Computed values

We ran transition-state theory on ωB97M-V//r2SCAN+rVV10 on the reaction [C4H12NSi]* + Mo(cht)(CO)3 → [C4H12NSi]Mo(cht)(CO)2* + CO (Mo(cht)(CO)3 = tricarbonyl(cycloheptatriene)molybdenum) at a full inhibitor layer of bis(dimethylamino)dimethylsilane (bound by SiMe2(NMe2)2 + H* → SiC4H12N* + C2H7N; 1.8 per nm²), less one molecule per cell, on a-Al2O3 with an OH site density of 7.2 sites/nm² (1.11 nm² cell, gas at 10 Pa) (remark: not checked against measurements; from a constrained structure, not a true saddle; one patch of a glass that a learned potential made; the constraint may raise the top; the slab has a lower form; with estimated vibrations) and found that its log10 of the first-order rate constant for reaction of the adsorbed species, in s⁻¹, at 250 °C is -2.6.